formula	space group	case	theory	work function [eV]
copper disulfide (CuS2)	Pnnm, no. 58	(101) slab	r2SCAN	5.30
Ba2Ir(100)	P42/mnm, no. 136	-	PBE	1.92